First-principles data

| Formula | Theory | Remark | Result |
|---|---|---|---|
| amorphous Fe83B10Ni7 | r2SCAN | a learned potential made the glass | c_v (harmonic, 500 K) 0.463 J/(g K); c_v (harmonic, 600 K) 0.469 J/(g K) |
| glassy Te-Se-Ge (40 at.% Se and 14 at.% Ge, balance Te) | r2SCAN+rVV10 | a learned potential made the glass | c_v (harmonic, 500 K) 0.245 J/(g K); c_v (harmonic, 600 K) 0.246 J/(g K) |
| glassy Hf23.1Si15.4O30.8N30.8 | r2SCAN+rVV10 | a learned potential made the glass | c_v (harmonic, 500 K) 0.384 J/(g K); c_v (harmonic, 600 K) 0.403 J/(g K) |
| glassy Te-In-S-Se (12 at.% In, 11 at.% S and 6 at.% Se, balance Te) | r2SCAN+rVV10 | a learned potential made the glass; the alloy has partly unmixed | c_v (harmonic, 500 K) 0.219 J/(g K); c_v (harmonic, 600 K) 0.220 J/(g K) |
| glassy tantalum silicon aluminum oxide (Ta0.71Si0.24Al0.05O2.33) | r2SCAN+rVV10 | a learned potential made the glass | c_v (harmonic, 100 K) 0.140 J/(g K); c_v (harmonic, 150 K) 0.207 J/(g K); c_v (harmonic, 200 K) 0.260 J/(g K); c_v (harmonic, 250 K) 0.302 J/(g K); c_v (harmonic, 300 K) 0.335 J/(g K); c_v (harmonic, 400 K) 0.380 J/(g K) |
| melt-quenched amorphous Ni-Hf-P (31 at.% Hf and 24 at.% P, balance Ni) | r2SCAN | a learned potential made the glass | c_v (harmonic, 500 K) 0.270 J/(g K); c_v (harmonic, 600 K) 0.273 J/(g K) |
| melt-quenched amorphous Fe-B-Co-Ti (14 at.% B, 13 at.% Co and 10 at.% Ti, balance Fe) | r2SCAN | a learned potential made the glass | c_v (harmonic, 500 K) 0.480 J/(g K); c_v (harmonic, 600 K) 0.487 J/(g K) |
| glassy zirconium bismuth oxide (Zr0.51Bi0.49O1.755) | r2SCAN+rVV10 | a learned potential made the glass | c_v (harmonic, 500 K) 0.355 J/(g K); c_v (harmonic, 600 K) 0.365 J/(g K) |
| glassy Ge-Se-S-Sb (26 at.% Se, 23 at.% S and 21 at.% Sb, balance Ge) | r2SCAN+rVV10 | a learned potential made the glass | c_v (harmonic, 100 K) 0.221 J/(g K); c_v (harmonic, 150 K) 0.267 J/(g K); c_v (harmonic, 200 K) 0.291 J/(g K); c_v (harmonic, 250 K) 0.304 J/(g K); c_v (harmonic, 300 K) 0.311 J/(g K); c_v (harmonic, 400 K) 0.320 J/(g K) |
| amorphous Fe39Co31B20Cr10 | r2SCAN | a learned potential made the glass | c_v (harmonic, 100 K) 0.232 J/(g K); c_v (harmonic, 150 K) 0.331 J/(g K); c_v (harmonic, 200 K) 0.390 J/(g K); c_v (harmonic, 250 K) 0.427 J/(g K); c_v (harmonic, 300 K) 0.452 J/(g K); c_v (harmonic, 400 K) 0.480 J/(g K) |
| glassy Si-Mg-O (cation ratio Si:Mg = 77:23) | r2SCAN+rVV10 | a learned potential made the glass | c_v (harmonic, 100 K) 0.273 J/(g K); c_v (harmonic, 150 K) 0.432 J/(g K); c_v (harmonic, 200 K) 0.564 J/(g K); c_v (harmonic, 250 K) 0.673 J/(g K); c_v (harmonic, 300 K) 0.764 J/(g K); c_v (harmonic, 400 K) 0.900 J/(g K) |
| glassy silicon phosphorus calcium oxide (Si0.71P0.18Ca0.11O1.98) | r2SCAN+rVV10 | a learned potential made the glass | c_v (harmonic, 100 K) 0.276 J/(g K); c_v (harmonic, 150 K) 0.422 J/(g K); c_v (harmonic, 200 K) 0.544 J/(g K); c_v (harmonic, 250 K) 0.645 J/(g K); c_v (harmonic, 300 K) 0.730 J/(g K); c_v (harmonic, 400 K) 0.860 J/(g K) |
| glassy hafnium tungsten oxide (Hf0.6W0.4O2.4) | r2SCAN+rVV10 | a learned potential made the glass; the cells have voids | c_v (harmonic, 100 K) 0.129 J/(g K); c_v (harmonic, 150 K) 0.185 J/(g K); c_v (harmonic, 200 K) 0.228 J/(g K); c_v (harmonic, 250 K) 0.261 J/(g K); c_v (harmonic, 300 K) 0.286 J/(g K); c_v (harmonic, 400 K) 0.320 J/(g K) |
| melt-quenched amorphous Co-Fe-Hf (40 at.% Fe and 11 at.% Hf, balance Co) | r2SCAN | a learned potential made the glass | c_v (harmonic, 100 K) 0.203 J/(g K); c_v (harmonic, 150 K) 0.267 J/(g K); c_v (harmonic, 200 K) 0.299 J/(g K); c_v (harmonic, 250 K) 0.316 J/(g K); c_v (harmonic, 300 K) 0.326 J/(g K); c_v (harmonic, 400 K) 0.336 J/(g K) |
| amorphous Si57H30N13 at 2.088 g/cm³ | r2SCAN+rVV10 | a learned potential made the glass | c_v (harmonic, 500 K) 1.06 J/(g K); c_v (harmonic, 600 K) 1.11 J/(g K) |
| amorphous Fe64Si20B16 | r2SCAN | a learned potential made the glass | c_v (harmonic, 500 K) 0.543 J/(g K); c_v (harmonic, 600 K) 0.554 J/(g K) |
| amorphous H50Si30N20 at 1.970 g/cm³ | r2SCAN+rVV10 | a learned potential made the glass | c_v (harmonic, 100 K) 0.295 J/(g K); c_v (harmonic, 150 K) 0.472 J/(g K); c_v (harmonic, 200 K) 0.642 J/(g K); c_v (harmonic, 250 K) 0.805 J/(g K); c_v (harmonic, 300 K) 0.953 J/(g K); c_v (harmonic, 400 K) 1.19 J/(g K) |
| glassy Si32.5B9.2O17.5N40.8 | r2SCAN+rVV10 | a learned potential made the glass | c_v (harmonic, 500 K) 1.00 J/(g K); c_v (harmonic, 600 K) 1.08 J/(g K) |
| glassy GeSbTe2 | r2SCAN+rVV10 | a learned potential made the glass | c_v (harmonic, 100 K) 0.181 J/(g K); c_v (harmonic, 150 K) 0.201 J/(g K); c_v (harmonic, 200 K) 0.210 J/(g K); c_v (harmonic, 250 K) 0.214 J/(g K); c_v (harmonic, 300 K) 0.216 J/(g K); c_v (harmonic, 400 K) 0.219 J/(g K) |
| amorphous Al54Y32Sr14 oxide | r2SCAN+rVV10 | a learned potential made the glass | c_v (harmonic, 100 K) 0.217 J/(g K); c_v (harmonic, 150 K) 0.335 J/(g K); c_v (harmonic, 200 K) 0.430 J/(g K); c_v (harmonic, 250 K) 0.503 J/(g K); c_v (harmonic, 300 K) 0.559 J/(g K); c_v (harmonic, 400 K) 0.633 J/(g K) |
| amorphous Ti62Nb24La14 oxide | r2SCAN+rVV10 | a learned potential made the glass | c_v (harmonic, 500 K) 0.645 J/(g K); c_v (harmonic, 600 K) 0.668 J/(g K) |
| glassy IGZO (Zn:In:Ga = 35:33:32) | r2SCAN+rVV10 | a learned potential made the glass | c_v (harmonic, 500 K) 0.503 J/(g K); c_v (harmonic, 600 K) 0.518 J/(g K) |
| amorphous Fe55B20Co20Ta5 | r2SCAN | a learned potential made the glass | c_v (harmonic, 100 K) 0.205 J/(g K); c_v (harmonic, 150 K) 0.291 J/(g K); c_v (harmonic, 200 K) 0.343 J/(g K); c_v (harmonic, 250 K) 0.376 J/(g K); c_v (harmonic, 300 K) 0.397 J/(g K); c_v (harmonic, 400 K) 0.422 J/(g K) |
| amorphous Sb18Se53S29 | r2SCAN+rVV10 | a learned potential made the glass | c_v (harmonic, 500 K) 0.333 J/(g K); c_v (harmonic, 600 K) 0.336 J/(g K) |